Simulation summary

the reaction Cu(Me-amd)* + O* → Cu(CH3NC(CH3)NCH2)* + OH* on Cu(111), Me-amd: N,N'-dimethylacetamidinate
functional: harmonic transition-state theory on r²SCAN+rVV10//rev-vdW-DF2
remark: the same calculation in rev-vdW-DF2 missed its lab check on barriers
log10 of the forward rate constant in site⁻¹ s⁻¹ at 200 °C and unit coverages: 4.2
log10 of the forward rate constant in site⁻¹ s⁻¹ at 300 °C and unit coverages: 5.7
log10 of the forward rate constant in site⁻¹ s⁻¹ at 400 °C and unit coverages: 6.8
common logarithm of the rate constant of the back reaction in s⁻¹ per site, at 300 °C and unit coverages: 4.0

dissociation of adsorbed CH3CH(CH3)NCCHNC(CH)CH3 into adsorbed CH3CH(CH3)NCCHNC(C)CH3 and H on the Al/Co-terminated CoAl(110) surface
functional: harmonic transition-state theory on rev-vdW-DF2
remark: this method missed its lab check on barriers; the program warned about an electronic state
200 °C forward rate constant, log10(k/s⁻¹): 6.8
300 °C forward rate constant, log10(k/s⁻¹): 8.0
400 °C forward rate constant, log10(k/s⁻¹): 8.8